First-principles data

Formula & Symmetry & System & Theory & Remark & Result \\
\hline
Ca2Hg & Pnma & r2SCAN structure, axes b < a < c & HSE06 & - & Sharvin conductance per unit area through the (111) plane 0.398 ×10¹⁵ S/m² \\
HfNi$_{2}$Si$_{2}$ & No. 139 & - & HSE06 & not checked against measurements & Sharvin conductance per unit area through the (001) plane 0.912 ×10¹⁵ S/m²; Sharvin conductance per unit area through the (100) plane 0.689 ×10¹⁵ S/m²; Sharvin conductance per unit area through the (110) plane 0.659 ×10¹⁵ S/m²; Sharvin conductance per unit area through the (101) plane 0.732 ×10¹⁵ S/m²; Sharvin conductance per unit area through the (111) plane 0.671 ×10¹⁵ S/m²; average Sharvin conductance per unit area over all plane orientations 0.765 ×10¹⁵ S/m² \\
Nb$_{5}$Ga$_{3}$ & No. 140 & cell and coordinates from the r²SCAN meta-GGA & r2SCAN + spin-orbit coupling & - & Sharvin conductance per unit area through the (001) plane 0.431 ×10¹⁵ S/m²; Sharvin conductance per unit area through the (100) plane 0.248 ×10¹⁵ S/m²; Sharvin conductance per unit area through the (110) plane 0.250 ×10¹⁵ S/m²; Sharvin conductance per unit area through the (101) plane 0.417 ×10¹⁵ S/m²; Sharvin conductance per unit area through the (111) plane 0.402 ×10¹⁵ S/m² \\
LaTe$_{3}$ & No. 63 & DFT-r2SCAN optimised structure, a$_{0}$ < c$_{0}$ < b$_{0}$ & HSE06 & without dispersion, so weakly bound layers or chains may lie too far apart & Sharvin conductance per unit area through the (001) plane 0.470 ×10¹⁵ S/m²; Sharvin conductance per unit area through the (100) plane 0.470 ×10¹⁵ S/m²; Sharvin conductance per unit area through the (010) plane 0.0217 ×10¹⁵ S/m²; Sharvin conductance per unit area through the (110) plane 0.464 ×10¹⁵ S/m²; Sharvin conductance per unit area through the (101) plane 0.391 ×10¹⁵ S/m²; Sharvin conductance per unit area through the (011) plane 0.464 ×10¹⁵ S/m² \\
SrNiIn$_{4}$ & No. 63 & DFT-r2SCAN optimised structure, a$_{0}$ < c$_{0}$ < b$_{0}$ & LAK & - & Sharvin conductance per unit area through the (111) plane 0.511 ×10¹⁵ S/m² \\
La3Pd4Ge4 & Immm & r2SCAN structure, axes a < b < c & PBEsol & - & Sharvin conductance per unit area through the (111) plane 0.487 ×10¹⁵ S/m² \\
Y$_{3}$Zn$_{11}$ & No. 71 & relaxed using the r2SCAN functional, a the shortest axis and c the longest & r2SCAN & - & Sharvin conductance per unit area through the (001) plane 0.410 ×10¹⁵ S/m²; Sharvin conductance per unit area through the (100) plane 0.570 ×10¹⁵ S/m²; Sharvin conductance per unit area through the (010) plane 0.386 ×10¹⁵ S/m²; Sharvin conductance per unit area through the (110) plane 0.547 ×10¹⁵ S/m²; Sharvin conductance per unit area through the (101) plane 0.560 ×10¹⁵ S/m²; Sharvin conductance per unit area through the (011) plane 0.410 ×10¹⁵ S/m² \\
LaCuSi & No. 194 & cell and coordinates from the r²SCAN meta-GGA & PBEsol & - & Sharvin conductance per unit area through the (0001) plane 0.134 ×10¹⁵ S/m²; Sharvin conductance per unit area through the (10$\bar{1}$0) plane 0.271 ×10¹⁵ S/m²; Sharvin conductance per unit area through the (11$\bar{2}$0) plane 0.268 ×10¹⁵ S/m²; Sharvin conductance per unit area through the (10$\bar{1}$1) plane 0.260 ×10¹⁵ S/m² \\